Computed values

r2SCAN run on TaBi₂YO₈ (space group Cmmm) finished: Ta 5d electron count per atom (filled states) = 2.3, Ta 5d-band center vs. E_F (occupied states) = -4.72 eV, O 2p electron count per atom (filled states) = 4.9, O 2p-band center vs. E_F (occupied states) = -3.48 eV